Calculated properties

With r2SCAN, we obtain for CaAgSi (Imm2) an interband ε$_{2}$ at 0.5 eV of 17, an interband ε$_{2}$ at 0.75 eV of 11, an interband ε$_{2}$ at 1 eV of 6.1, an interband ε$_{2}$ at 1.25 eV of 7.0, an interband ε$_{2}$ at 1.5 eV of 9.5 and an interband ε$_{2}$ at 2 eV of 13. Calculations on CrFe$_{2}$Zn (Cmmm) with r2SCAN yield an interband ε$_{2}$ at 3 eV of 18 and an interband ε$_{2}$ at 5 eV of 8.1. Calculations on Ag$_{4}$AuGa (Amm2) with r2SCAN yield an interband ε$_{2}$ at 0.5 eV of 73, an interband ε$_{2}$ at 0.75 eV of 106, an interband ε$_{2}$ at 1 eV of 69, an interband ε$_{2}$ at 1.25 eV of 32, an interband ε$_{2}$ at 1.5 eV of 19 and an interband ε$_{2}$ at 2 eV of 9.5. Calculations on Sc$_{2}$IrCu (P4/mmm) with r2SCAN yield an interband ε$_{2}$ at 0.5 eV of 45, an interband ε$_{2}$ at 0.75 eV of 29, an interband ε$_{2}$ at 1 eV of 22, an interband ε$_{2}$ at 1.25 eV of 18, an interband ε$_{2}$ at 1.5 eV of 18 and an interband ε$_{2}$ at 2 eV of 11. With r2SCAN, we obtain for FeNiRh$_{2}$ (I4/mmm) an interband ε$_{2}$ at 3 eV of 14 and an interband ε$_{2}$ at 5 eV of 5.3. Calculations on Cu$_{3}$Ir$_{4}$O$_{12}$ (Im$\bar{3}$) with r2SCAN+U yield an interband ε$_{2}$ at 0.5 eV of 44, an interband ε$_{2}$ at 0.75 eV of 14, an interband ε$_{2}$ at 1 eV of 8.0, an interband ε$_{2}$ at 1.25 eV of 4.9, an interband ε$_{2}$ at 1.5 eV of 2.9 and an interband ε$_{2}$ at 2 eV of 2.5. Calculations on YIr2Ga2 (I4/mmm) with r2SCAN yield an interband ε$_{2}$ at 0.5 eV of 65, an interband ε$_{2}$ at 0.75 eV of 38, an interband ε$_{2}$ at 1 eV of 20, an interband ε$_{2}$ at 1.25 eV of 15, an interband ε$_{2}$ at 1.5 eV of 20 and an interband ε$_{2}$ at 2 eV of 20. Calculations on Mg2SbN (R-3m) with r2SCAN yield an interband ε$_{2}$ at 3 eV of 5.2 and an interband ε$_{2}$ at 5 eV of 11.